With WC, we obtain for the (110) surface plane of tetragonal AuGaSr4 [P4/mmm] (8.2 Å slab) (remark: doubtful) a DOS near EF (about ±0.2 eV) of 0.983 states/eV per atom.
Calculations on the (001) surface plane of tetragonal C4Hf5N [I4/m] (6.9 Å slab) with DFT-PBEsol yield a DOS near EF (about ±0.2 eV) of 0.190 states/eV per atom.
Calculations on CaMgCu [P4/nmm] with DFT-PBEsol yield a DOS near EF (about ±0.2 eV) of 0.613 states/eV per atom.
Calculations on the (110) surface plane of tetragonal AgCu5 [P4/mmm] (5.6 Å slab) with BEEF-vdW yield a DOS near EF (about ±0.2 eV) of 0.368 states/eV per atom.
Calculations on the (110) surface plane of cubic CoRhSnZn [F-43m] (6.4 Å slab) with HISS yield a DOS near EF (about ±0.2 eV) of 0.279 states/eV per atom and a max. atomic spin moment ms of 1.920 μB.
Calculations on the (010) surface plane of monoclinic AtC2Ca2 [C2/c] (8.5 Å slab) with DFT (r2SCAN) yield a DOS near EF (about ±0.2 eV) of 0.232 states/eV per atom.
With WC, we obtain for the (110) surface plane of cubic NiPdSnTi [F-43m] (8.8 Å slab) a DOS near EF (about ±0.2 eV) of 0.886 states/eV per atom.
Calculations on the (100) surface plane of orthorhombic Ni2Sc2Si [Immm] (5.8 Å slab) with hybrid DFT (HSE06) (remark: doubtful: the k-mesh, or the interpolation on it, may be too coarse) yield a DOS near EF (about ±0.2 eV) of 0.491 states/eV per atom.
With DFT-PBEsol, we obtain for the (110) surface of VB [I41/amd] (5.3 Å film) a DOS near EF (about ±0.2 eV) of 0.564 states/eV per atom.
Calculations on the (100) surface plane of orthorhombic Ge5Y2 [Pmmn] (9.7 Å slab) with DFT-PBEsol yield a DOS near EF (about ±0.2 eV) of 0.477 states/eV per atom.
With DFT-PBEsol, we obtain for the (10-10) surface plane of trigonal Pd7Rh2 [P-31m] (8.2 Å slab) a DOS near EF (about ±0.2 eV) of 2.063 states/eV per atom.
With PBEsol+SOC, we obtain for the (111) surface plane of cubic CGa2Ti6 [Fm-3m] (4.7 Å slab) a DOS near EF (about ±0.2 eV) of 1.074 states/eV per atom, a max. atomic spin moment ms of 0.642 μB and a max. abs. orbital moment on a single atom of 0.011 μB.
With DFT (r2SCAN), we obtain for the (10-10) surface of LaIr2PdAl4 [R-3m] (6.1 Å film) a DOS near EF (about ±0.2 eV) of 0.552 states/eV per atom.
With DFT-PBEsol, we obtain for the (001) surface of Au6Ag5In [Immm] (6.1 Å film) a DOS near EF (about ±0.2 eV) of 0.357 states/eV per atom.
With r2SCAN+SOC, we obtain for RhCu5 [P4/mmm] a DOS near EF (about ±0.2 eV) of 0.616 states/eV per atom.
Calculations on the (100) surface plane of monoclinic Cu2Ga7Sr3 [C2/m] (4.6 Å slab) with BEEF-vdW (remark: doubtful) yield a DOS near EF (about ±0.2 eV) of 0.548 states/eV per atom.